DFT results

According to DFT (r2SCAN), MgCdTiSnO₆ (R3, No. 146) (remark: doubtful: it includes the strain energy of another functional's geometry) has an enthalpy of mixing ΔH_mix from the R3 end members Cd₂TiSnO₆ and Mg₂TiSnO₆ of 10.34 meV/atom.